Calculated properties

Bi substitutional at the Mo site of freestanding single-layer 2H-MoSe₂ | HSE06 (remark: not checked against measurements) | formation energy when neutral (from solid Bi and bcc Mo): 5.65 eV
amorphous oxide with a metal composition of In:Ga:Zn = 5:1:6, Zn atom (bonded to 4 O; 3.58 Å from the defect) at interstitial H (charge -1; as a hydroxyl; nearest metals Zn at 2.4 Å, Zn at 2.4 Å, Zn at 2.4 Å, Ga at 2.6 Å and In at 2.7 Å) | r²SCAN (remark: not checked against measurements; a learned potential made the glass; it may ionize in a larger cell; metals trap two of the electrons, and in HSE06 such forms are almost never as stable as charge +1; includes a lasting rearrangement of the glass; without the cell's charged background, about 0.2 eV higher per unit of positive charge; with the core hole its sign may differ) | ΔE_B(Zn 1s, initial state) with respect to the pristine-film Zn average: -0.25 eV | initial-state zinc 1s core-electron binding energy minus that of the same atom without the defect: -0.08 eV
clean m-ZrO₂(001), etch step CCl4(g) → CCl3 (near the surface, with no covalent bond to it) + Cl (on 2 Zr), where the CCl3 is held as a cation (CCl4 breaking its C-Cl bond), 1.07 nm² supercell | transition-state theory on r²SCAN+rVV10 (remark: not checked against measurements; the saddle may be that of another motion; the surface is metastable, as it has a lower form) | log10 of the rate in s⁻¹ at which a free site reacts over the barrier with the gas at 1 Torr, 25 °C: 0.2 | log10 of the rate in s⁻¹ at which a free site reacts over the barrier with the gas at 1 Torr, 250 °C: 0.9 | log10 of the rate in s⁻¹ at which a free site reacts over the barrier with the gas at 1 Torr, 600 °C: 1.4 | log10 of the rate constant (s⁻¹) from the adsorbed state at 25 °C: 1.3 | log10 of the rate constant (s⁻¹) from the adsorbed state at 250 °C: 6.1 | log10 of the rate constant (s⁻¹) from the adsorbed state at 600 °C: 8.7
otherwise Cl-passivated Si(001)-(2 × 1) surface, reaction I* + H* → HI(g) (recombinative desorption) at the two atoms of one dimer (Ge-I and Ge-H), cell area 2.36 nm² | HSE06-D3(BJ)//r²SCAN+rVV10 with a ωB97M-V cluster correction (remark: not checked against measurements) | energy of the separated products relative to the initial state: 2.47 eV | reaction energy to the bound products, pre-desorption: 1.64 eV | ΔE_des (gaseous product): 0.83 eV
HfO₂(-111) (monoclinic, chlorinated surface, 9.2 Cl/nm²), reaction Hf* + 4 Cl* + 4 CH3SH(g) → Hf vacancy + Hf(SCH3)4(g) + 4 HCl(g) at a top Hf atom (originally bonded to 4 O and 3 Cl), 1.31 nm² supercell | RPBE//r²SCAN+rVV10 (remark: r2SCAN+rVV10 missed its lab check on which materials etch; includes the strain of a crowded layer; may include a rearrangement of the surface) | total reaction energy per atom removed: 0.64 eV
amorphous Ga-Zn oxide (Ga:Zn = 1:2), O atom (bonded to 2 Ga and 1 Zn; 3.74 Å from the defect) at an O vacancy with one H 2.4 Å away (charge -1; as H on metal; the missing O was bonded to 1 Ga and 3 Zn; the metals nearest to the vacant site are Zn at 1.6 Å, Ga at 1.8 Å, Zn at 2.0 Å, Zn at 2.5 Å and Zn at 3.5 Å) | r²SCAN (remark: not checked against measurements; a learned potential made the glass; metals trap two of the electrons, and in HSE06 such forms are almost never as stable as charge +1; without the cell's charged background, about 0.2 eV higher per unit of positive charge; with the core hole its sign may differ) | ΔE_B(O 1s, initial state) with respect to the pristine-film O average: 0.00 eV | initial-state oxygen 1s core-electron binding energy minus that of the same atom without the defect: -0.11 eV
hafnon (HfSiO₄), pair made of the H interstitial and Ti on the Hf site, charge 0, spin 1/2, about C1 symmetry, nucleus: O with 1 Si at 1.61 Å, 1 Ti at 2.03 Å and 1 Hf at 2.20 Å, 2.03 Å from the atom with the most spin | DD-PBE0 on HSE06 geometries | isotropic hyperfine interaction with the oxygen-17 nucleus: 5.55 MHz | ¹⁷O anisotropic HFCC A_aniso (A∥ = A_iso + 2A_aniso): -2.61 MHz | oxygen-17 quadrupole coupling constant (QCC): 3.15 MHz | spin-up minus spin-down electron count in the atom's Voronoi cell: 0.022 electrons
an As vacancy near the interface of Al2O3 on cation-terminated In0.5Ga0.5As(001), 4.9 Å into the In0.5Ga0.5As from interface 1, the upper cation-terminated (001) face of In0.5Ga0.5As against Al2O3, at a site bonded to 2 Ga + 2 In | HSE06 (remark: one site in one model; this method missed its lab check) | isotropic HFCC (69Ga) of the atom with the largest spin population, charge state -2: 839.5 MHz